Calculated properties

The etch step (*O)3Si(NH2) + HF(g) + H2O(g) → (*O)3SiF + H2O(g) + NH3(g) (HF replacing NH2, with H2O as the proton's relay) on low-cristobalite SiO₂(101) with 4.9 NH₂ per square nanometre (in-plane cell area of 1.63 nm²) was studied in r2SCAN+rVV10 (remark: the surface is metastable, as it has a lower form), where its change in the cell's outward dipole (after the step, with any gaseous product gone, from the surface before the step) equals -0.32 e Å.
The reaction OH* + MeOH → OMe* + H2O (surface group's replacement) on hydroxylated monoclinic HfO₂(1̄11) surface bearing 2.3 terminal OH and 2.3 bridging OH per nm² (simulation cell of area 1.31 nm²) was studied in r2SCAN+rVV10, where its change in the cell's outward dipole (after the step, with any gaseous product gone, from the surface before the step) equals 0.21 e Å.
Within r2SCAN+rVV10, the etch step (*Ge)(*Si)(*SiH)GeF + HF(g) → (*Ge)(*Si)GeF2 + *SiH2 (HF breaking the Ge-Si dimer bond) on Si₀.₅Ge₀.₅(100)-(2×1):H (one H per dimer atom) (bond cleavage at the Ge initially bound to F (1.77 Å), Si (2.40 Å), Si (2.46 Å) and Ge (2.44 Å), the broken bond being 2.46 Å long, 1.22 nm² cell) (remark: one random arrangement of the alloy) is found to have a change in the cell's outward dipole (at the transition state, from the surface before the step) of 0.04 e Å, a Hirshfeld charge of the reacting Ge atom (at the transition state) of 0.27 e, a Hirshfeld charge of the reacting Si atom (at the transition state) of 0.00 e, a Hirshfeld charge of the reacting F atom (at the transition state) of -0.13 e, a Hirshfeld charge of the reacting H atom (at the transition state) of 0.08 e and a change in the cell's outward dipole (with the products adsorbed, from the surface before the step) of -0.03 e Å.
The reaction Si2H6(g) → SiH3* + SiH3* (dissociative adsorption; SiH3 goes to the Al adatom and SiH3 to the Al rest atom) at an adatom and the nearest rest atom (bare Al and bare Al) on clean AlN(0001)-(2×2) surface with Al adatoms (simulation cell of area 1.00 nm²) was studied in r2SCAN+rVV10 (remark: the saddle may be that of another motion), where its change in the cell's outward dipole (at the transition state, from the surface before the step) equals 0.21 e Å.
The etch step (*Ge)SiBr3 + HF(g) + H2O(g) → *GeH + H2O(g) + SiBr3F(g) (HF breaking the last Si-Ge back bond, with H2O as the proton's relay) on hydrogen-terminated germanium (111) with one Ge-H bond per top-layer atom (in-plane cell area of 1.25 nm²) was studied in r2SCAN+rVV10, where its change in the cell's outward dipole (after the step, with any gaseous product gone, from the surface before the step) equals 0.18 e Å.
Within r2SCAN+rVV10, the reaction SiH3* → SiH2* + H* (further dissociation; following SiH3(NiPr2) → SiH3* + NiPr2*; the grafted Si is bonded to one N of the surface) on bare β-Si3N4(0001) (simulation cell of area 1.50 nm²) is found to have a change in the cell's outward dipole (with the products adsorbed, from the surface before the step) of -0.33 e Å.
The reaction NH3(g) → NH2* + H* (dissociative adsorption; NH2 goes to the Al atom and H to the As atom) at two bonded surface atoms (bare Al and bare As) on clean AlAs(110) (1.36 nm² cell) was studied in r2SCAN+rVV10, where its change in the cell's outward dipole (at the transition state, from the surface before the step) equals 0.16 e Å and its change in the cell's outward dipole (with the products adsorbed, from the surface before the step) equals 0.10 e Å.
Within r2SCAN+rVV10, a neutral N atom on Si's site in −3.0% biaxially strained Si(001)-2×1 with H termination (simulation cell of area 2.22 nm²) (remark: includes a rearrangement of the surface; the dopant has lost some of that site's bonds) is found to have a change in the cell's outward dipole (with N in the second atomic layer, from the slab with N in the ninth atomic layer) of 0.04 e Å.
Within r2SCAN+rVV10, the reaction SbH3(g) → SbH2* + H* (dissociative adsorption; SbH2 goes to the In atom and H to the P atom) at two bonded surface atoms (bare In and bare P) on bare InP (110) surface (simulation cell of area 1.47 nm²) is found to have a change in the cell's outward dipole (at the transition state, from the surface before the step) of 0.14 e Å and a change in the cell's outward dipole (with the products adsorbed, from the surface before the step) of -0.01 e Å.
Within r2SCAN+rVV10, the etch step (*Si)2SiBr2 + HF(g) → (*Si)SiBr2F + *SiH (HF breaking the Si-Si back bond; once the site has reacted with 1 Br2) on (100) silicon with a 2×1 dimer reconstruction and every dimer atom singly Br-terminated (in-plane cell area of 1.18 nm²) (remark: includes the strain of a crowded layer; one ligand starts as a bridge to another atom) is found to have a change in the cell's outward dipole (at the transition state, from the surface before the step) of -0.04 e Å, a Hirshfeld charge of the reacting F atom (at the transition state) of -0.10 e, a Hirshfeld charge of the reacting H atom (at the transition state) of 0.05 e and a change in the cell's outward dipole (with the products adsorbed, from the surface before the step) of 0.00 e Å.
The etch step CH3F(g) → CH3 (on 1 O) + F (on 3 Y) (CH3F breaking its C-F bond) on bare bixbyite Y2O3(111) (1.94 nm² cell) was studied in r2SCAN+rVV10, where its change in the cell's outward dipole (with the products adsorbed, from the surface before the step) equals 0.15 e Å.
Within r2SCAN+rVV10, the reaction PH2C(CH3)3(g) → PHC(CH3)3* + H* (dissociative adsorption; PHC(CH3)3 goes to the Ga atom and H to the P atom) at the two atoms of one dimer (bare Ga and bare P) on GaP(001)-2×4 mixed-dimer surface, clean (simulation cell of area 2.36 nm²) is found to have a change in the cell's outward dipole (at the transition state, from the surface before the step) of 0.47 e Å and a change in the cell's outward dipole (with the products adsorbed, from the surface before the step) of -0.04 e Å.
Within r2SCAN+rVV10, the etch step COF2(g) → COF (on 1 Ga and 1 O) + F (on 2 Zn), with the surface's O-Ga and In-O formed (COF2 breaking its C-F bond) on amorphous InGaZnO₄ (bare surface) (in-plane cell area of 1.16 nm²) (remark: one patch of a glass that a learned potential made; the saddle covers only a later part of the step) is found to have a change in the cell's outward dipole (at the transition state, from the surface before the step) of -0.15 e Å.
Within r2SCAN+rVV10, the reaction O-H* + SiH2Cl2 → O-SiH2Cl* + HCl (first ligand exchange) on hydroxylated α-Al2O3(0001), with 5.1 terminal OH and 5.1 bridging OH per nm² (1.37 nm² cell) is found to have a change in the cell's outward dipole (after the step, with any gaseous product gone, from the surface before the step) of 0.02 e Å.